First-principles data

## otherwise Cl-saturated Si(001)(2×1) containing rebonded SB steps, reaction H* + H* → H2(g) (recombinative desorption) at two neighbouring rebonded atoms at a step's foot (Si-H and Ge-H), 4.73 nm² supercell
r2SCAN+rVV10 results
H-H distance at the transition state (a bond that the reaction forms): 0.79 Å
Si-H distance at the transition state (a bond that the reaction breaks): 2.34 Å
Ge-H distance at the transition state (a bond that the reaction breaks): 2.37 Å
lower bound on the transition state's imaginary frequency: 211 cm-1